DFT results

According to r2SCAN shifted to the HSE06 gap, monoclinic Cu3PSe3S in No. 8 has a computed offset of the absorption onset above the band gap of 0.19 eV, a direct optical absorption onset E_onset at 10 μm⁻¹ of 1.80 eV, a direct contribution to the absorption coefficient at 589 nm of 28 per μm and an ideal PCE at 0.5 μm absorber thickness (direct transitions only) of 27.0 %.
At the r2SCAN shifted to the HSE06 gap level, KCuFeSe2 in I-4m2 shows a computed offset of the absorption onset above the band gap of 0.30 eV, a direct optical absorption onset E_onset at 10 μm⁻¹ of 2.55 eV, a direct contribution to the absorption coefficient at 589 nm of 0.00 per μm and an ideal PCE at 0.5 μm absorber thickness (direct transitions only) of 11.2 %.
At the r2SCAN shifted to the HSE06 gap with spin–orbit coupling level, monoclinic calcium uranium scandium phosphide (Ca3USc2P6) in No. 12 shows a computed offset of the absorption onset above the band gap of 0.13 eV, a direct optical absorption onset E_onset at 10 μm⁻¹ of 1.71 eV, a direct contribution to the absorption coefficient at 589 nm of 33 per μm and an ideal PCE at 0.5 μm absorber thickness (direct transitions only) of 29.9 %.
At the r2SCAN shifted to the HSE06 gap level, tetragonal copper iron indium selenide (Cu2FeInSe4) in No. 121 shows a computed offset of the absorption onset above the band gap of 0.07 eV, a direct optical absorption onset E_onset at 10 μm⁻¹ of 1.55 eV, a direct contribution to the absorption coefficient at 589 nm of 57 per μm and an ideal PCE at 0.5 μm absorber thickness (direct transitions only) of 30.6 %.
According to r2SCAN shifted to the HSE06 gap with spin–orbit coupling, tetragonal HfCu2Bi2O4Se2 in No. 139 has a computed offset of the absorption onset above the band gap of 0.33 eV, a direct optical absorption onset E_onset at 10 μm⁻¹ of 1.83 eV, a direct contribution to the absorption coefficient at 589 nm of 34 per μm and an ideal PCE at 0.5 μm absorber thickness (direct transitions only) of 21.7 %.
According to r2SCAN shifted to the HSE06 gap, tetragonal thorium neptunium sulfide (Th4NpS10) in No. 87 has a computed offset of the absorption onset above the band gap of 0.06 eV, a direct optical absorption onset E_onset at 10 μm⁻¹ of 4.21 eV, a direct contribution to the absorption coefficient at 589 nm of 0.00 per μm and an ideal PCE at 0.5 μm absorber thickness (direct transitions only) of 13.1 %.
At the r2SCAN+U shifted to the HSE06 gap level, Ni3PoO6 in R3 shows a computed offset of the absorption onset above the band gap of 0.33 eV, a direct optical absorption onset E_onset at 10 μm⁻¹ of 2.32 eV, a direct contribution to the absorption coefficient at 589 nm of 4.9 per μm and an ideal PCE at 0.5 μm absorber thickness (direct transitions only) of 23.2 %.
At the r2SCAN+U shifted to the HSE06 gap level, monoclinic calcium iron tin oxide (Ca3Fe6Sn2O16) in No. 6 shows a computed offset of the absorption onset above the band gap of 0.57 eV, a direct optical absorption onset E_onset at 10 μm⁻¹ of 3.78 eV, a direct contribution to the absorption coefficient at 589 nm of 0.00 per μm and an ideal PCE at 0.5 μm absorber thickness (direct transitions only) of 3.3 %.
According to r2SCAN+rVV10 shifted to the HSE06 gap, orthorhombic cesium sodium aluminum antimonide (Cs2NaAlSb2) in No. 72 has a computed offset of the absorption onset above the band gap of 0.21 eV, a direct optical absorption onset E_onset at 10 μm⁻¹ of 2.44 eV, a direct contribution to the absorption coefficient at 589 nm of 3.2 per μm and an ideal PCE at 0.5 μm absorber thickness (direct transitions only) of 20.4 %.
According to r2SCAN+rVV10 shifted to the HSE06 gap, monoclinic C11H4O3S2 in No. 4 has a computed offset of the absorption onset above the band gap of 0.00 eV, a direct optical absorption onset E_onset at 10 μm⁻¹ of 2.01 eV and an ideal PCE at 0.5 μm absorber thickness (direct transitions only) of 27.3 %.
At the r2SCAN+rVV10 shifted to the HSE06 gap level, monoclinic potassium manganese hafnium selenide (K2MnHfSe4) in No. 10 shows a computed offset of the absorption onset above the band gap of 0.13 eV, a direct optical absorption onset E_onset at 10 μm⁻¹ of 2.38 eV, a direct contribution to the absorption coefficient at 589 nm of 0.91 per μm and an ideal PCE at 0.5 μm absorber thickness (direct transitions only) of 18.3 %.
At the r2SCAN+rVV10 shifted to the HSE06 gap level, monoclinic zirconium tin selenide (Zr3Sn2Se8) in No. 12 shows a computed offset of the absorption onset above the band gap of 0.35 eV, a direct optical absorption onset E_onset at 10 μm⁻¹ of 1.61 eV, a direct contribution to the absorption coefficient at 589 nm of 30 per μm and an ideal PCE at 0.5 μm absorber thickness (direct transitions only) of 21.1 %.